First-principles data

compound, symmetry, system, method, remark, result
Hg2Zn2Se3Te, P-4m2, -, r2SCANh, -, computed largest spacing between adjacent energy levels near the Fermi level 0.620 eV; computed E_LUMO − E_HOMO 0.620 eV
MoPt5, P-62m, -, PET-OMat-S (machine-learned potential), -, formation enthalpy -0.19 eV/atom
AuCu2Ag, P4/mmm, -, r2SCAN+SOC, doubtful: it includes the strain energy of another functional's geometry, energy relative to the composition-weighted average of AuCu3 and AuAg3 in their Pm-3m forms 59.52 meV atom⁻¹
SrCaIn2Al2Se8, P422, -, PET-MAD-S 1.6+D3(BJ) (machine-learned potential), -, formation enthalpy -1.31 eV/atom
Ag4Cu3Al, R3m, "(11-20) surface, 5.6 Å film", hybrid DFT (HSE06), -, computed energy gap 0.00 eV
VSe, Cmcm, "substitutional W impurity at the vanadium site, site fraction 1/16", DFT (PBEsol), -, net magnetic moment of the simulation cell (spin only) 1.001 μB; largest local spin magnetic moment μ_spin 2.077 μB
(100)-oriented Pt5Cu4 surface, I4/mmm, 16.1-Å-thick slab, MEAM (force field), -, γ_surf 1.71 J m⁻²
Ti3Sn2N5, C2/m, -, DFT (r2SCAN), doubtful: it includes the strain energy of another functional's geometry, formation enthalpy -0.73 eV/atom